Rb4As2O7 (C2) by r²SCAN → electron density of states mass 0.48 m_e, effective density of conduction states at 300 K 8.5e+18 per cm³, distance to the next conduction band 2.42 eV, hole mass 15 m_e, hole density of states mass 14 m_e, effective density of valence states at 300 K 1.3e+21 per cm³
BaMg₂O₈P₂ (R-3) by r²SCAN → electron density of states mass 0.44 m_e, effective density of conduction states at 300 K 7.4e+18 per cm³, distance to the next conduction band 1.37 eV, hole mass 3.7 m_e, hole density of states mass 6.4 m_e, effective density of valence states at 300 K 4e+20 per cm³
BaFScSe₂ (P4/mmm) by r²SCAN → electron density of states mass 0.57 m_e, effective density of conduction states at 300 K 1.1e+19 per cm³, distance to the next conduction band 0.70 eV, hole mass 0.47 m_e, hole density of states mass 0.56 m_e, effective density of valence states at 300 K 1.1e+19 per cm³
Al₂MgSe₄ (R-3m) by r2SCAN+rVV10 → electron density of states mass 0.21 m_e, effective density of conduction states at 300 K 2.5e+18 per cm³, distance to the next conduction band 0.41 eV, hole mass 2.2 m_e, hole density of states mass 5.3 m_e, effective density of valence states at 300 K 3.1e+20 per cm³